Simulation summary

crystal  symmetry  system  theory  remark  result
single interstitial Mo atom in a-W4N  -  initially placed in the largest voids and relaxed, averaged over sites  PBEsol on r2SCAN geometries  not checked against measurements; a learned potential made the glass  solution energy (against bulk Mo) 0.81 eV
Mg_i in CDO (SiCOH), CH3/Si = 2/3  -  defect charge +2, EF at mid-gap, mean over cells (lowest-energy site in each)  DD-PBE0 on r2SCAN geometries  not checked against measurements; the glass is a bond-switching model  solution energy (against a free Mg atom) -2.21 eV
one excess Co atom in hydrogenated a-SiCN at 39 at.% H  -  defect charge -1, EF at mid-gap, mean over cells (lowest-energy site in each)  r2SCAN+rVV10 on r2SCAN geometries  not checked against measurements; the glass is a bond-switching model  solution energy (against bulk Co) 2.37 eV; solution energy (against a free Co atom) -2.52 eV
Ti2N  P42/mnm  Si incorporated on the N sublattice, Δμi ≤ 0 and vacancy E_f ≥ 0 as the only bounds on the rich limits, no limits from other compounds  DFT (r2SCAN)  not checked against measurements  solution energy (Ti-rich, Si from bulk Si) 1.10 eV; solution energy (N-rich, Si from bulk Si) 5.51 eV
Cu  Fm-3m  F at a vacancy trap site, F coordination: 12 Cu, incl. E_f(vacancy), F source: F2 gas  PBEsol on rescaled r2SCAN geometries  not checked against measurements  solution energy (without zero-point energy) -0.36 eV
NiSi  Pnma  In incorporated on the Ni sublattice, Δμi ≤ 0 and vacancy E_f ≥ 0 as the only bounds on the rich limits, no limits from other compounds  RPBE on r2SCAN geometries  not checked against measurements  solution energy (Ni-rich, In from bulk In) 3.90 eV; solution energy (Si-rich, In from bulk In) 2.97 eV
MoN  Pnma  Ti incorporated on the Mo sublattice  optB86b-vdW on r2SCAN geometries  not checked against measurements; the perfect host can distort, which makes this less sure  solution energy (against bulk Ti and bulk Mo) -2.42 eV
Hf  P63/mmc  interstitial N, most stable site, N next to 6 Hf, N taken from NH3 with release of H2  r2SCAN+rVV10 on rescaled r2SCAN geometries  the same calculation in r2SCAN missed its lab check on heats of solution  solution energy (without zero-point energy) -3.46 eV; solution energy (with zero-point energy from r2SCAN) -3.89 eV
Nb4N3  I4/mmm  Cu on Nb's site, the lowest of the inequivalent sites  RPBE on r2SCAN geometries  not checked against measurements  solution energy (against bulk Cu and bulk Nb) 2.24 eV
single interstitial K atom in a-Ta2O5  -  defect charge +1, EF at mid-gap, mean over cells (lowest-energy site in each)  PBEsol on r2SCAN geometries  not checked against measurements; a learned potential made the glass  solution energy (against bulk K) -3.08 eV; solution energy (against a free K atom) -4.00 eV
fluorinated silicate glass (SiOF) containing 7 at.% F (Si36F8O68 cell)  -  one H2 molecule, min.-energy site, 1 cell, d(center–nearest atom) = 3.13 Å in pristine glass, min. contact d(H···O) = 2.92 Å  PBE0-D3(BJ) on r2SCAN+rVV10 geometries  not checked against measurements; the glass is a bond-switching model  solution energy (from the free gas, negative if bound) -0.14 eV
amorphous organosilicate dielectric (SiCOH) averaging 0.67 methyl groups per silicon atom (simulated as Si27C18O45H54)  -  one HCl molecule, min.-energy site, 1 cell, d(center–nearest atom) = 3.13 Å in pristine glass, min. contact d(H···O) = 1.93 Å  PBE0-D3(BJ) on r2SCAN+rVV10 geometries  not checked against measurements; the glass is a bond-switching model  solution energy (from the free gas, negative if bound) -0.42 eV
WC  P-6m2  interstitial Si  PBEsol on r2SCAN geometries  not checked against measurements  solution energy (against bulk Si) 5.53 eV
amorphous organosilicate dielectric (SiCOH) with a CH2 bridge fraction of 0.25 (model composition Si32C16O48H32)  -  one N2 molecule, min.-energy site, 1 cell, d(center–nearest atom) = 2.76 Å in pristine glass, min. contact d(N···H) = 2.59 Å  r2SCAN+rVV10  not checked against measurements; the glass is a bond-switching model  solution energy (from the free gas, negative if bound) -0.29 eV; zero-point correction to the solution energy 0.02 eV
single interstitial Co atom in a-Si2N2O  -  defect charge -1, EF at mid-gap, mean over cells (lowest-energy site in each)  HSE06 on r2SCAN geometries  not checked against measurements; a learned potential made the glass; the guest binds to a flaw of the glass in some cells; the glass settled further in some cells  solution energy (against a free Co atom) -0.94 eV
a-C:H with a hydrogen content of 36 at.% (simulation cell C96H54)  -  one Xe atom, min.-energy site, 1 cell, d(center–nearest atom) = 2.62 Å in pristine glass, min. contact d(Xe···H) = 2.72 Å  rev-vdW-DF2 on r2SCAN+rVV10 geometries  not checked against measurements; the glass is a bond-switching model  solution energy (from the free gas, negative if bound) -0.17 eV
HfN  Fm-3m  Mn incorporated on the N sublattice, Δμi ≤ 0 and vacancy E_f ≥ 0 as the only bounds on the rich limits, no limits from other compounds  DFT (r2SCAN)  not checked against measurements  solution energy (Hf-rich, Mn from bulk Mn) 4.36 eV; solution energy (N-rich, Mn from bulk Mn) 5.24 eV
single interstitial Ir atom in a-Al2O3  -  defect charge +3, EF at mid-gap, mean over cells (lowest-energy site in each)  HSE06 on r2SCAN geometries  not checked against measurements; a learned potential made the glass; the glass settled further in some cells  solution energy (against a free Ir atom) -1.49 eV
Mo  Im-3m  interstitial S, lowest-energy site, S coordinated by 6 Mo, relative to gas-phase S2  PBEsol on rescaled r2SCAN geometries  not checked against measurements  solution energy (without zero-point energy) 2.90 eV; solution energy (with zero-point energy from r2SCAN) 2.96 eV
NiAl  Pm-3m  Zn incorporated on the Al sublattice, Δμi ≤ 0 and vacancy E_f ≥ 0 as the only bounds on the rich limits, no limits from other compounds  RPBE on r2SCAN geometries  not checked against measurements  solution energy (Ni-rich, Zn from bulk Zn) -0.46 eV; solution energy (Al-rich, Zn from bulk Zn) 0.58 eV
CoAl  Pm-3m  S trapped at a vacancy of Co, S next to 8 Al and 6 Co, including the vacancy's formation, S taken from S2 gas, removed Co referred to the pure element  r2SCAN+rVV10 on rescaled r2SCAN geometries  not checked against measurements; run without spin, though r2SCAN would give the crystal moments  solution energy (without zero-point energy) 2.59 eV; solution energy (with zero-point energy from r2SCAN) 2.60 eV
ZrB2  P6/mmm  interstitial Al  PBEsol on r2SCAN geometries  not checked against measurements; may not be converged with the cell's size; it pushes an atom of B off its site  solution energy (against bulk Al) 8.26 eV
single interstitial Tl atom in a-InGaZnO4  -  defect charge +1, EF at mid-gap, mean over cells (lowest-energy site in each)  DFT (r2SCAN)  not checked against measurements; a learned potential made the glass; charge or spin leaves the guest in some cells  solution energy (against bulk Tl) -0.80 eV; solution energy (against a free Tl atom) -2.88 eV
single interstitial Tl atom in a-SiO2  -  defect charge +1, EF at mid-gap, mean over cells (lowest-energy site in each)  PBEsol on r2SCAN geometries  not checked against measurements; a learned potential made the glass  solution energy (against bulk Tl) 0.13 eV; solution energy (against a free Tl atom) -2.26 eV